Ca3SnH2 in Cmcm, at 300 K / DFT (r2SCAN) / a-axis lattice thermal conductivity: 2.1 W/m-K / lattice thermal conductivity along the b axis: 1.8 W/m-K / κ_L,c: 3.3 W/m-K
Zr2ON2 in I4/mmm, at 300 K / DFT (r2SCAN) / lattice heat conductivity: 23 W/m-K / phonon thermal conductivity of the isotopically pure crystal: 23 W/m-K / polycrystalline lattice thermal conductivity (100 nm grain size): 11 W/m-K / phonon thermal diffusivity: 13 mm²/s / constant-volume volumetric heat capacity ρc_v: 1.74 MJ/(m³ K) / heat-capacity-weighted anharmonic phonon linewidth as a percentage of frequency: 1.9